Calculated properties

(10-10)-oriented AgCo2 surface [P-3m1, #164], slab thickness = 4.5 Å / SevenNet-0 (machine-learned potential) / surface energy per unit area: 1.18 J m⁻²
(11-20)-oriented As4Ga4InN surface [R3m, #160], slab thickness = 5.9 Å / LDA (remark: doubtful: it includes the strain energy of another functional's geometry) / surface energy per unit area: 0.82 J m⁻²
(11-20)-oriented C4Ta2WZr surface [R3m, #160], slab thickness = 7.9 Å / r²SCAN / surface energy per unit area: 3.17 J m⁻²
(10-11)-oriented ilmenite-type calcium tin oxide surface, slab thickness = 18.2 Å / rigid-ion Morse (force field) (remark: doubtful: the cell isn't fully relaxed) / surface energy per unit area: 1.65 J m⁻²
(010)-oriented Ga3Mg2Ni surface [Cmcm, #63], slab thickness = 12.7 Å / HSE06 (remark: doubtful: it includes the strain energy of another functional's geometry) / surface energy per unit area: 1.13 J m⁻²
HfZr2NbN4 [R-3m], (11-20) surface, 6.4 Å film / HSE06 (remark: doubtful: it includes the strain energy of another functional's geometry) / surface energy per unit area: 2.72 J m⁻²
(110)-oriented Bi2HfMgNi2 surface [I-42d, #122], slab thickness = 8.7 Å / rev-vdW-DF2 (remark: doubtful: it includes the strain energy of another functional's geometry) / surface energy per unit area: 1.26 J m⁻²
(101)-oriented CuGeSiTi surface [P4/nmm, #129], slab thickness = 10.0 Å / r2SCAN+SOC (remark: doubtful: it includes the strain energy of another functional's geometry) / surface energy per unit area: 1.89 J m⁻²
(001)-oriented As2Rh2Sr surface [P21/c, #14], slab thickness = 8.4 Å / r²SCAN / surface energy per unit area: 0.82 J m⁻²
(11-20)-oriented AlAuTi surface [P63/mmc, #194], slab thickness = 6.6 Å / PBEsol / surface energy per unit area: 1.74 J m⁻²
(001)-oriented Br5InNa4 surface [I4/m, #87], slab thickness = 12.2 Å / SevenNet-l3i5 (machine-learned potential) / surface energy per unit area: 0.07 J m⁻²
(11-20)-oriented Cs2H6MnNa surface [P-3m1, #164], slab thickness = 9.3 Å / MS0 (remark: doubtful: it includes the strain energy of another functional's geometry) / surface energy per unit area: 0.25 J m⁻²
(11-20)-oriented AlInSc surface [P-6m2, #187], slab thickness = 9.3 Å / PBEsol / surface energy per unit area: 1.03 J m⁻²
(001)-oriented TiNiSi-type LaPdSn surface, slab thickness = 4.0 Å / PBEsol / surface energy per unit area: 1.16 J m⁻²
(110)-oriented CsFe2Se3 surface [Cmcm, #63], slab thickness = 22.1 Å / PBEsol / surface energy per unit area: 0.13 J m⁻²
(100)-oriented AgBaMg surface [P4/nmm, #129], slab thickness = 4.7 Å / HSE12s (remark: doubtful: it includes the strain energy of another functional's geometry) / surface energy per unit area: 0.49 J m⁻²
Nb2Co2In [P4/mbm], (100) surface, 3.5 Å film / LDA (remark: doubtful: it includes the strain energy of another functional's geometry) / surface energy per unit area: 2.64 J m⁻²
NbGe2 (niobium digermanide) [P6422, #181], (0001) face, slab thickness = 6.8 Å / PET-MAD-S 1.6 (machine-learned potential) / surface energy per unit area: 1.79 J m⁻²
(010)-oriented GeNbNi surface [Pnma, #62], slab thickness = 5.6 Å / MACE-MPA-0 (machine-learned potential) / surface energy per unit area: 2.15 J m⁻²
(100)-oriented Br2HK surface [I4/mcm, #140], slab thickness = 3.6 Å / SCAN (remark: doubtful: it includes the strain energy of another functional's geometry) / surface energy per unit area: 0.16 J m⁻²
(11-20)-oriented SbSc2Te surface [P63/mmc, #194], slab thickness = 10.2 Å / HSE06 (remark: doubtful: it includes the strain energy of another functional's geometry) / surface energy per unit area: 0.91 J m⁻²
(010)-oriented BaCu2Ga5 surface [Immm, #71], slab thickness = 14.2 Å / HSE12s (remark: doubtful: it includes the strain energy of another functional's geometry) / surface energy per unit area: 0.91 J m⁻²
(11-20)-oriented Au2CuSn3 surface [P6322, #182], slab thickness = 3.7 Å / HSE06 (remark: doubtful: it includes the strain energy of another functional's geometry) / surface energy per unit area: 0.54 J m⁻²
(100)-oriented AsCaMgSbSr surface [Cmc21, #36], slab thickness = 9.0 Å / TPSS (remark: doubtful: it includes the strain energy of another functional's geometry) / surface energy per unit area: 0.82 J m⁻²